We ran r2SCAN+rVV10 on full-Heusler Co₂FeAl (110) deposited on tetragonal AgIn₅Se₈ (001) and found that its shortest distance across is 2.32 Å and its interface dipole is -0.465 eV.
When Ni₂La₂Si [Immm] is calculated with DFT (r2SCAN), the volume is 20.0 Å³ per atom.
When a Ta₃Cu electrode on amorphous ZrO₂ is calculated with r2SCAN with HSE06 band edges (remark: a learned potential made the glass; doubtful), the hole barrier is 3.88 eV.
We ran r2SCAN+rVV10 with HSE06 band edges on CuPd (110)/tetragonal zirconia-type HfO₂ (001) and found that its electron barrier is 2.07 eV.
We ran r2SCAN+rVV10 on cubic ThN (111) deposited on rhombohedral Sr₂NBr (0001), coincidence cell 3 and found that its shortest distance across is 2.98 Å and its interface dipole is -0.0772 eV.
We ran r2SCAN+rVV10 with HSE06 band edges on hexagonal Sr₃GaN₃ (0001) deposited on trigonal SnS₂ (0001) and found that its valence offset (film less substrate) is 1.61 eV and its conduction offset (film less substrate) is 0.745 eV.
When LaGeI in bilayer form is calculated with r2SCAN+rVV10 (remark: this method failed a lab check: normal stiffness), the normal stiffness is 31.7 GPa/nm.
We ran r2SCAN with HSE06 band edges on the interface between K and ZnTe (110) (remark: this method failed a lab check: a barrier's change between two contacts on one III–V crystal; this method failed a lab check: a barrier's change between two nitrides or other such compounds on Si or Ge) and found that its electron barrier is 1.54 eV and its hole barrier is 0.423 eV.
We ran DFT (r2SCAN) on Ta₃ZrC₄ [Pm3̄m] and found that its shear modulus is 223 GPa and its Young's modulus is 540 GPa.
When cubic LaCd (111) deposited on face-centered cubic Pd (111) is calculated with r2SCAN+rVV10, the work of separation is 3.75 J/m², the shortest distance across is 2.64 Å and the contact potential is -2.85 eV.
When Fm-3m BaO(100) on I4/mmm K2HgO2(001) is calculated with r2SCAN+rVV10, the work of separation is 0.816 J/m², the shortest distance across is 2.66 Å and the interface dipole is 1.44 eV.
When I41md NbAs(101) on F-43m CdTe(110) is calculated with r2SCAN+rVV10 (remark: this method failed a lab check: work of separation), the work of separation is 1.19 J/m².
We ran r2SCAN+rVV10 on Fm-3m HfN(100) on C2/m AlNbO4(110) (remark: this method failed a lab check: work of separation) and found that its work of separation is 1.89 J/m².
When hexagonal MoS₂ (0001) deposited on tetragonal InGaP₂ (112) [zincblende (110)] is calculated with r2SCAN+rVV10 with HSE06 band edges, the valence offset (film less substrate) is -0.189 eV and the conduction offset (film less substrate) is -0.524 eV.
We ran r2SCAN+rVV10 with HSE06 band edges on the 2D heterostructure PtS₂/GeH and found that its electron barrier from the lower sheet into the upper is -1.12 eV.
When R-3m KHoS2(0001) on P63/mmc MoTe2(0001) is calculated with r2SCAN+rVV10 with HSE06 band edges (remark: 4f levels left out), the valence offset (film less substrate) is 0.716 eV and the conduction offset (film less substrate) is 2.69 eV.
We ran r2SCAN+rVV10 with HSE06 band edges on monolayer MoS2 on Ir(111) (remark: this method failed a lab check: a barrier's change between two contacts, against spectra) and found that its electron barrier is 0.741 eV and its hole barrier is 1.34 eV.
We ran HSE06 + spin-orbit coupling on the In₀.₅₆₂₅Al₀.₁₂₅Ga₀.₃₁₂₅P/GaP₀.₈₇₅Sb₀.₁₂₅ heterojunction, strained to Al₀.₀₆₂₅Ga₀.₉₃₇₅As (001) and found that its electron barrier from the first layer into the second is -0.0642 eV, its hole barrier from the first layer into the second is -0.436 eV, its calculated first layer's gap is 2.00 eV and its calculated second layer's gap is 1.50 eV.
When trigonal NiTe₂ (0001) on SiC (110) (F4̄3m) is calculated with r2SCAN+rVV10 with HSE06 band edges (remark: this method failed a lab check: a barrier's change between two metals on one substrate), the electron barrier is 0.620 eV and the hole barrier is 1.60 eV.
We ran r2SCAN+rVV10 on the 2D heterostructure MoSSe/InSe and found that its binding energy is 14.3 meV/Å², its spacing is 3.53 Å and its interface dipole is -0.0177 eV.
We ran r2SCAN+rVV10 on cubic YP (100) deposited on tetragonal PbTiO₃ (100) (remark: this method failed a lab check: work of separation) and found that its work of separation is 1.93 J/m².
When monolayer WSSe (Se side down)/Ni (100) is calculated with r2SCAN+rVV10, the unrelaxed work of separation is 1.23 J/m², the spacing is 2.22 Å, the work function of the contact is 5.05 eV and the change of vacuum level on adding the sheet is -0.104 eV.
When Pnma LaAsTe(101) on Fm-3m KCl(100) is calculated with r2SCAN+rVV10 with HSE06 band edges, the valence offset (film less substrate) is 3.77 eV and the conduction offset (film less substrate) is -2.37 eV.
When cubic HfN (100) deposited on cubic AlAs (110) is calculated with r2SCAN+rVV10 (remark: this method failed a lab check: work of separation), the work of separation is 1.49 J/m².
We ran r2SCAN+rVV10 on tetragonal TiAl (110) deposited on tetragonal Sr₃Ti₂O₇ (001) (remark: this method failed a lab check: work of separation) and found that its work of separation is 2.01 J/m².
When Pm-3m PbTiO3(100) on Pnma Sb2Se3(100) is calculated with r2SCAN+rVV10, the work of separation is 0.395 J/m², the shortest distance across is 2.70 Å and the interface dipole is 0.381 eV.
We ran DFT (r2SCAN) on GaIr₅Mg₂B₂ [P4/mbm] and found that its energy of formation is -0.58 eV per atom.
When orthorhombic NbB (010) deposited on CrB-type TaB (010), coincidence cell 2 is calculated with r2SCAN+rVV10, the work of separation is 8.25 J/m², the shortest distance across is 2.56 Å and the contact potential is -0.268 eV.
We ran r2SCAN with HSE06 band edges on Tm on InGaAs2(110) (remark: this method failed a lab check: a barrier's change between two contacts on one III–V crystal; this method failed a lab check: a barrier's change between two nitrides or other such compounds on Si or Ge; 4f levels left out) and found that its electron barrier is -0.315 eV and its hole barrier is 0.834 eV.
When L12 AlZr₃ is calculated with DFT (r2SCAN), the energy of formation is -0.31 eV per atom.
When the interface between ZrSi₂ and InP (001) is calculated with r2SCAN with HSE06 band edges (remark: this method failed a lab check: a barrier's change between two contacts on one III–V crystal; this method failed a lab check: a barrier's change between two nitrides or other such compounds on Si or Ge), the electron barrier is 0.292 eV and the hole barrier is 1.04 eV.
When the Si₀.₉₆₈₇₅Sn₀.₀₃₁₂₅/Ge heterojunction, strained to Si (001) is calculated with HSE06 + spin-orbit coupling, the electron barrier from the first layer into the second is 0.405 eV, the hole barrier from the first layer into the second is -0.921 eV, the calculated first layer's gap is 0.971 eV and the calculated second layer's gap is 0.455 eV.